Na2TlPSe4 in I-42m; GGA-PBEsol; formation energy per atom: -0.6 eV per atom
Pt8Cu in I4/mmm; PET-OMat-S (machine-learned potential); formation energy per atom: 0.0 eV per atom
Cd2Al in #189; optB88-vdW; formation energy per atom: 0.1 eV per atom
MgHf3N4 in #221; MACE-MPA-0 (machine-learned potential); formation energy per atom: -1.7 eV per atom
Ni2Ga2Pb in #164; GGA-PBEsol; formation energy per atom: -0.1 eV per atom
Ta2CoAl3 in #166; GGA-PBEsol; formation energy per atom: -0.4 eV per atom
Ba2SnPbO6 in C2/m; GGA-PBEsol; formation energy per atom: -2.0 eV per atom
Hf2ZrCN2 in #156; OFR2; formation energy per atom: -1.7 eV per atom
Fr2AgAsCl6 in #225; r²SCAN; formation energy per atom: -1.4 eV per atom
RhPt5 in #65; TPSS (remark: doubtful: it includes the strain energy of another functional's geometry); formation energy per atom: 0.0 eV per atom
ScZrNi2 in #38; vdW-DF-cx; formation energy per atom: -0.5 eV per atom
ordered Sn0.5Ge0.5Se2 in #82; PET-OMat-S (machine-learned potential); formation energy per atom: -0.3 eV per atom
Fe6CoNi3 in #38; GGA-PBEsol; formation energy per atom: 0.0 eV per atom
Ag2ZnSnS2Te2 in #42; r²SCAN+SOC (remark: doubtful: it includes the strain energy of another functional's geometry); formation energy per atom: -0.3 eV per atom
LiBaSrCuO4 in #47; SevenNet-l3i5 (machine-learned potential); formation energy per atom: -1.9 eV per atom
Ti3TaC in #221; RPA@r²SCAN; formation energy per atom: -0.3 eV per atom
CsRb5OTe2 in #8; GGA-PBEsol; formation energy per atom: -1.0 eV per atom
AgCuAl4 in P4/mcc; PET-MAD-S 1.6 (machine-learned potential); formation energy per atom: 0.0 eV per atom
BaZn2GeSn in #107; GGA-PBEsol; formation energy per atom: -0.4 eV per atom
RuAu3 in #65; vdW-DF2; formation energy per atom: 0.3 eV per atom
Ti2NbAl2 in Amm2; r²SCAN+rVV10; formation energy per atom: -0.3 eV per atom
TaPdGeSi in Pmn21; vdW-DF-cx (remark: doubtful: it includes the strain energy of another functional's geometry); formation energy per atom: -0.3 eV per atom
CoSn2 in #140; PET-OMat-S (machine-learned potential); formation energy per atom: -0.1 eV per atom
BaSrCdCl6 in Imm2; r²SCAN+SOC; formation energy per atom: -2.3 eV per atom